First-principles data

| Compound | Case | Theory | Remark | Result |
|---|---|---|---|---|
| a-Ta2O5 slab with 4.7 surface OH per nm² | reaction C5H7O2* + H2 → Hacac + H* at a full inhibitor layer of acetylacetone (enol) (bound by Hacac + OH* → C5H7O2* + H2O; 3.1 per nm²), A = 1.27 nm² per cell | rev-vdW-DF2//r2SCAN+rVV10 | r2SCAN+rVV10 missed its lab check on layers' densities and losses; one patch of a glass that a learned potential made; the slab has a lower form | ETS − EIS, with the adsorbed state as initial state (IS) 1.19 eV; transition-state energy referenced to the reactants at infinite separation 1.09 eV; ΔE, separated reactants → adsorbed products 1.09 eV; net reaction energy with reactants and products at infinite separation 1.95 eV; energy required to desorb the gaseous product 0.87 eV |
| hydroxylated monoclinic HfO2(-111) surface with terminal and bridging OH densities of 2.3 and 2.3 nm⁻², respectively | reaction O-H* + Zr(NMe2)4 → O-Zr(NMe2)3* + HNMe2 (first ligand exchange), A = 1.31 nm² per surface cell | r2SCAN+rVV10 | this method missed its lab check on barriers | surface reaction barrier from the adsorbed reactant, E_act 0.04 eV; apparent barrier referenced to separated reactants -3.18 eV; reverse reaction barrier relative to the adsorbed product state 0.35 eV |
| Cl-terminated Ge(110) | reaction GeH4(g) + Cl* → H* + GeH3Cl(g) (exchange with a surface group; the two bonds swap partners) at a surface Ge atom, A = 1.36 nm² per surface cell | ωB97M-V//r2SCAN+rVV10 with a CCSD(T) cluster correction | not checked against measurements; includes the strain of a crowded layer | surface reaction barrier from the adsorbed reactant, E_act 2.13 eV; apparent barrier referenced to separated reactants 1.91 eV; reverse reaction barrier relative to the adsorbed product state 1.22 eV |
| otherwise H-covered Si(001)-(2×1) with SB steps (rebonded) | reaction SiHCl3(g) → SiCl3* + H* (dissociative adsorption) at two neighbouring rebonded atoms at a step's foot (bare Si and bare Si), A = 4.73 nm² per surface cell | rev-vdW-DF2//r2SCAN+rVV10 | r2SCAN+rVV10 missed its lab check on barriers | surface reaction barrier from the adsorbed reactant, E_act -0.07 eV; apparent barrier referenced to separated reactants -0.48 eV; Ea,rev 2.24 eV; overall energy barrier (largest rise from any state to a later one) 0.00 eV |
| amorphous SiO2 dried to 1.4 free OH per nm², with strained Si atoms exposed | reaction GeH4 → GeH3* + H* (with the H going to the surface's O, opening one of the surface's Si-O bonds), A = 1.45 nm² per cell | HSE06-D3(BJ)//r2SCAN+rVV10 | r2SCAN+rVV10 missed its lab check on barriers; one patch of a glass that a learned potential made; the slab has a lower form | ETS − EIS, with the adsorbed state as initial state (IS) 1.33 eV; transition-state energy referenced to the reactants at infinite separation 0.92 eV |
| Si(001)-(2×1)-H surface, one As atom located just below the surface reaction site | reaction H* + H* → H2(g) (recombinative desorption) at the two atoms of one dimer (Si-H and Si-H), A = 2.36 nm² per surface cell | rev-vdW-DF2//r2SCAN+rVV10 | r2SCAN+rVV10 missed its lab check on barriers | forward activation energy 2.13 eV |
| otherwise H-covered 4H-SiC(000-1) with bilayer steps | reaction SiH4(g) → SiH3* + H* (dissociative adsorption; SiH3 goes to the C atom and H to the Si atom) at an atom of a step's edge and a top atom bonded to it (bare Si and bare C), 2.62 nm² cell | ωB97M-V//r2SCAN+rVV10 | r2SCAN+rVV10 missed its lab check on barriers | surface reaction barrier from the adsorbed reactant, E_act 0.20 eV; apparent barrier referenced to separated reactants -0.20 eV; Ea,rev 3.06 eV; overall energy barrier (largest rise from any state to a later one) 0.20 eV |
| hydroxylated monoclinic ZrO2(-111), with 4.5 bridging OH per nm², carrying the product of O-H* + MoO2Cl2 → O-MoO2Cl* + HCl | reaction MoO2Cl* + H2 → MoHOCl(OH)*, A = 1.33 nm² per cell | rev-vdW-DF2//r2SCAN+rVV10 | not checked against measurements; the precursor's own reaction is doubtful | ETS − EIS, with the adsorbed state as initial state (IS) 1.71 eV; transition-state energy referenced to the reactants at infinite separation 1.55 eV; ΔE, separated reactants → adsorbed products 0.52 eV |
| otherwise clean Si0.75Ge0.25(001)-(2×1) coherently strained to Si (−1.0% strain) | reaction Cl* + H* → HCl(g) (recombinative desorption) at the two atoms of one dimer (Ge-Cl and Ge-H), A = 2.36 nm² per surface cell | RPBE//r2SCAN+rVV10 | r2SCAN+rVV10 missed its lab check on barriers; one random arrangement of the alloy | forward activation energy 1.45 eV; reverse reaction barrier relative to the adsorbed product state 0.14 eV; overall activation energy, largest rise from any state to a later one, with desorption included 1.45 eV |
| bare (100) face of TiN | reaction C6H6 → C6H5* + H* (by C-H scission, with the H going to the surface's N), A = 1.16 nm² per cell | r2SCAN+rVV10 | this method missed its lab check on barriers; its electronic state is in doubt | ETS − EIS, with the adsorbed state as initial state (IS) 1.58 eV; transition-state energy referenced to the reactants at infinite separation 0.79 eV |
| Si0.5Ge0.5(100)-(2×1) slab whose dimer atoms each carry one H | reaction Si-H* + SiMe3(NMe2) → Si-SiMe3* + HNMe2 (ligand exchange on a hydrogen-ended surface), A = 1.22 nm² per surface cell | r2SCAN+rVV10 | not checked against measurements; one random arrangement of the alloy | surface reaction barrier from the adsorbed reactant, E_act 1.17 eV; apparent barrier referenced to separated reactants 0.73 eV; reverse reaction barrier relative to the adsorbed product state 0.94 eV; overall activation energy, largest rise from any state to a later one, with desorption included 1.17 eV |
| clean (110) facet of Mo | reaction MoO2Cl2 → MoO2Cl2* (between the inhibitors) at a full inhibitor layer of ethanethiol (bound by EtSH → C2H5S* + ½ H2; 5.9 per nm²), less one molecule per cell,, A = 1.54 nm² per cell | optB88-vdW//r2SCAN+rVV10 | not checked against measurements; the adsorbed precursor is ionized, so this holds only at about one per cell; the top may be a constrained point on the way into the layer | ETS − EIS, with the adsorbed state as initial state (IS) -0.06 eV |
| Ru(0001), with a quarter layer of O in hcp hollows (2×2) | reaction aniline → C6H6N* + H* (by C-H scission, on the surface's metal atoms), 1.01 nm² cell | r2SCAN+rVV10 | this method missed its lab check on barriers | ETS − EIS, with the adsorbed state as initial state (IS) 1.07 eV; transition-state energy referenced to the reactants at infinite separation -0.71 eV |
| diamond(111), with one H on each top C atom | reaction C-H* + MoO2Cl2 → C-MoO2Cl* + HCl (ligand exchange on a hydrogen-ended surface), A = 0.88 nm² per surface cell | HSE06-D3(BJ)//r2SCAN+rVV10 with a ωB97M-V cluster correction | not checked against measurements; its electronic state is in doubt | surface reaction barrier from the adsorbed reactant, E_act 3.84 eV; overall activation energy, largest rise from any state to a later one, with desorption included 3.84 eV |
| clean (111) facet of Cu | reaction C5H7O2* + NH3 → Hacac + NH2* at a full inhibitor layer of acetylacetone (enol) (bound by Hacac → C5H7O2* + ½ H2; 2.7 per nm²), A = 1.48 nm² per cell | r2SCAN+rVV10 | this method missed its lab check on layers' densities and losses; includes a rearrangement of the surface; other bonds change too | ETS − EIS, with the adsorbed state as initial state (IS) 0.98 eV |
| F/NH-terminated β-Si3N4(0001) (6.0 F/nm², 6.0 NH/nm²) | ligand transfer F* + BCl3 → Cl* + BFCl2, which hands Cl to a top Si atom (originally bonded to 3 N and 1 F), surface area of 1.50 nm² per cell | HSE06-D3(BJ)//r2SCAN+rVV10 | r2SCAN+rVV10 missed its lab check on barriers | forward activation barrier starting from the adsorbed reactant 1.58 eV; energy of the TS referenced to the separated reactants 1.16 eV; activation energy of the reverse reaction, measured from the adsorbed products 1.49 eV; overall energy barrier, desorption included (largest energy rise from any state to any later state) 1.58 eV |